Crystal & Symmetry & System & Method & Remark & net spin moment [μB per atom] & measured \\
\hline
cubic LaFeO₃ & Pm3̄m & pressure: 2 GPa & GGA-PBEsol & - & 0.53 & LaFeO3 (orthorhombic perovskite, Pnma) at ambient pressure: saturation moment per atom = 0.0088 μB (single crystal, in a saturating field, weak ferromagnetic moment of canted antiferromagnet, bulk) \\
Mn₉InGa₂ & P6̄2m & (0001) biaxial strain, ε = -1% & SCAN & doubtful & 0.61 & - \\
LiMnSeTe & Cm & - & GGA-PBEsol & - & 0.00 & - \\
Pt2MnSe3 & P-3m1 & - & DFT-LDA & - & 0.73 & - \\
MnCo₆Pt & P4/mmm & (100) biaxial strain, ε = +0.75% & GGA-PBEsol & - & 1.24 & - \\
HfVSe4 & P4/mmm & - & PBE+rVV10L & - & 0.33 & - \\
MnCoN & Pnma & - & GGA-PBEsol & - & 0.95 & - \\
VNb2TaO8 & Pm & +4.5% shear strain between [010] and [100] & WC & - & 0.20 & - \\
Co₃Sn₂Se₂ & R3̄m & - & GGA-PBE & - & 0.12 & - \\
ZnCrF₆ & R3̄ & - & GGA-PBE & - & 0.25 & - \\
FeNi2ReO6 & R3 & - & r²SCAN & - & 0.30 & - \\
Li₂FeNiO₄ & I4̄m2 & (110) biaxial strain, ε = -0.8% & GGA-PBEsol & - & 0.41 & - \\
NaKNiF₄ & I4mm & (001) biaxial strain, ε = -1.2% & LDA+U & - & 0.29 & - \\
CrTe₂ & - & 2D sheet & WC & - & 0.79 & - \\
BaSrRu2O6 & Pmma & Pmma order with 33% unlike pairs & r²SCAN & - & 0.40 & - \\
K₃VGe₂O₇ & P6₃/mmc & - & PBE+U & - & 0.15 & - \\